First-principles data

orthorhombic barium zinc fluoride [Pnma, #62] by r2SCAN shifted to the HSE06 gap -> n∞ 1.52, high-frequency dielectric constant ε∞ 2.32, index of refraction at 589 nm 1.53, long-wavelength refractive-index anisotropy 0.014, Δn at 589 nm 0.015, Abbe number 92; vs experiment: BaZnF4 (Cmc21): refractive index = 1.517 (at 530 nm, middle principal value)
LiYbW2O8 [P2/c] by r2SCAN shifted to the HSE06 gap -> n∞ 1.94, high-frequency dielectric constant ε∞ 3.76, index of refraction at 589 nm 1.96, long-wavelength refractive-index anisotropy 0.084, Δn at 589 nm 0.089, Abbe number 54
hexagonal RaCa2Y6O12 [P-6, #174] by r2SCAN shifted to the HSE06 gap -> n∞ 1.93, high-frequency dielectric constant ε∞ 3.73, index of refraction at 589 nm 1.96, long-wavelength refractive-index anisotropy 0.031, Δn at 589 nm 0.033, Abbe number 42
monoclinic LaTm3S6 [P21/m, #11] by r2SCAN shifted to the HSE06 gap -> n∞ 2.49, high-frequency dielectric constant ε∞ 6.18, index of refraction at 589 nm 2.65, long-wavelength refractive-index anisotropy 0.021, Δn at 589 nm 0.026, direct absorption onset at α = 1 μm⁻¹ 2.59 eV
monoclinic KTlGeSe3 [C2/m, #12] by r2SCAN+rVV10 shifted to the HSE06 gap -> n∞ 2.54, high-frequency dielectric constant ε∞ 6.47, index of refraction at 589 nm 2.91, long-wavelength refractive-index anisotropy 0.194, Δn at 589 nm 0.251, direct absorption onset at α = 1 μm⁻¹ 2.27 eV
orthorhombic ordered InTe0.75Se0.25 [Pmn21, #31] by r2SCAN+rVV10 shifted to the HSE06 gap -> n∞ 3.20, high-frequency dielectric constant ε∞ 10.2, index of refraction at 589 nm 3.75, long-wavelength refractive-index anisotropy 0.374, Δn at 589 nm 0.995, direct absorption onset at α = 1 μm⁻¹ 1.11 eV
SrPbMo2O8 [I-4m2] by r2SCAN shifted to the HSE06 gap -> n∞ 1.99, high-frequency dielectric constant ε∞ 3.98, index of refraction at 589 nm 2.05, long-wavelength refractive-index anisotropy 0.128, Δn at 589 nm 0.142, Abbe number 26
monoclinic Rb3CeAc2Se6 [C2/m, #12] by r2SCAN+rVV10 shifted to the HSE06 gap -> n∞ 2.00, high-frequency dielectric constant ε∞ 4.00, index of refraction at 589 nm 2.05, long-wavelength refractive-index anisotropy 0.079, Δn at 589 nm 0.090, Abbe number 27